Ga7As4Sb3 [R3m] | PET-OMat-S+D3(BJ) (machine-learned potential) | lowest zone-center optical phonon frequency (negative if imaginary) 27.80 cm-1 | lattice thermal conductivity at 300 K, averaged over x, y and z 13.20 W/m-K | lattice thermal conductivity perpendicular to the c axis at 300 K 14.59 W/m-K | lattice contribution to the c-axis thermal conductivity at 300 K 10.42 W/m-K | mean κ_lat of the monoisotopic crystal at T = 300 K 13.40 W/m-K